- ZrRhPtAu (Pmmm): DFT-r2SCAN lowest zone-centre optic mode frequency (negative when imaginary) 100.8 1/cm
- RbKSb2S4 (C2): DD-RSH-CAM calculated band gap 3.06 eV